Computed values

With vdW-DF2, we obtain for RuAu3 [Cmmm] an average DOS within approximately ±0.2 eV of the Fermi level of 0.876 states/eV per atom and an average band velocity magnitude at E_F of 3.427 10⁵ m/s.
With BLYP, we obtain for YAl3O6 [R3] an average volume per atom of 10.2 A^3/atom.